[r2SCAN+rVV10] vacuum-separated ZrO₂ (001) slab containing 6 cation planes and constructed from the non-centrosymmetric orthorhombic structure (space group Pca2_1), biaxially strained by -1.5%, positive and negative faces capped with OH⁻ and H⁺ respectively, 1 of each per 26 Å² cell, polar axis [001] (remark: not checked against measurements): polar displacement in the film's middle as a share of the bulk's (along the bulk's direction) = 105 %, polar displacement of the cations relative to the anions in the film's middle (in-plane magnitude) = 0.008 Å, polar displacement of the cations relative to the anions in the film's middle (toward the positive face) = 0.318 Å
[ωB97X-D3(BJ)] gaseous CH2NH2⁺, singlet, cation of: aminomethyl radical: Hirshfeld charge on the CH2 group = 0.52 e, Hirshfeld charge on the NH2 group = 0.48 e
[rev-vdW-DF2] an adlayer of atomic N on Si-terminated NbSi2(10-12), 1.53 nm² cell (remark: not checked against measurements; the surface itself rearranges; at best metastable in rev-vdW-DF2): mean formation energy per adsorbate (12.4 per nm², against N2(g)) = -0.83 eV
[HSE06 hybrid DFT] Pca21-phase HfO₂ with tin on 3.12% of its cation sites and charge-uncompensated vacancies on 1.56% of its O sites, unstressed, disorder represented by a single Hf₃₁SnO₆₃ quasirandom cell (remark: not checked against measurements): mean static permittivity (at fixed strain) = 21.4, mean optical permittivity = 4.50, static permittivity along the long axis a (at fixed strain) = 19.1, static permittivity along b (at fixed strain) = 22.8, static permittivity along the polar axis c (at fixed strain) = 22.3